Calculated properties

Q: What does SG4 give for Mg2GeZnO4 (Pmm2)?
A: The calculated minimum direct band gap is 2.008 eV.

Task: estimate the HISS result for CuGa2AsS2 (I-4m2) (+1% uniaxial strain along [100]).
Answer: calculated minimum direct band gap 1.637 eV, elastic strain energy 0.778 meV atom⁻¹ and uniaxial stress (+ tensile, − compressive) 1.240 GPa

Experimentally, InGaO3 (β-Ga2O3 type, C2/m) at ambient pressure has a band gap of 3.3 eV (approximate).
Q: What does LDA (VWN) give for hexagonal InGaO3 (at 3 GPa)?
A: The calculated minimum direct band gap is 1.905 eV.

Q: What does B1WC give for ZnHfN2 (P3m1)?
A: The calculated minimum direct band gap is 3.852 eV.

Task: estimate the HISS+SOC result for Li2Al2SSe3 (C2).
Answer: calculated minimum direct band gap 4.327 eV

Task: estimate the evGW@r2SCAN result for CdIn2SiN4 (I-42m) (at 5 GPa).
Answer: calculated minimum direct band gap 2.320 eV

Task: estimate the N12-SX result for KBaSb (F-43m).
Answer: calculated minimum direct band gap 2.006 eV

Q: What does MS2 give for HgSnS2 (P63mc)?
A: The calculated minimum direct band gap is 1.079 eV.

Q: What does HSE06 hybrid DFT give for LiCuSc2S4 (I-42m) (on the lattice of LiCuSc2Se4)?
A: The calculated minimum direct band gap is 2.814 eV.

Experimentally, TiO2 (anatase, I41/amd) has a smallest direct gap of 3.5 eV.
Task: estimate the r2SCAN+rVV10 result for TiO2 (Fd-3m).
Answer: calculated minimum direct band gap 2.180 eV

Task: estimate the HSEsol result for Ag2GeTe2Se (Cmc2_1) (on the lattice of Ag2GeTe2S).
Answer: calculated minimum direct band gap 0.931 eV

Task: estimate the sX-LDA result for MoBr6 (R-3) (at 4 GPa) (remark: doubtful: the gap is so narrow that the bands may be crossed or inverted).
Answer: calculated minimum direct band gap 0.169 eV